Q: What does MACE-MPA-0 (machine-learned potential) give for BaNi3O4 (#65) (remark: doubtful: it relaxed to a cell whose proportions differ from the given one's by over 8%)?
A: The cell volume per atom is 15.6 Å³/atom.